[hybrid DFT (HSE06)] ZnO, complex of nitrogen at the oxygen position and nitrogen at the oxygen position, charge +1, spin 1/2, about C1 symmetry, nucleus: Zn with 3 O at 1.95 to 2.00 Å and 1 Zn at 2.57 Å, 5.25 Å from the atom with the most spin (remark: this charge is never the stable one; the isotropic part lacks core polarization): ⁶⁷Zn principal hyperfine coupling constant (smallest in magnitude) = 29.0 MHz, ⁶⁷Zn principal hyperfine coupling constant (intermediate in magnitude) = 29.1 MHz, zinc-67 hyperfine interaction along the principal axis of strongest coupling = 31.6 MHz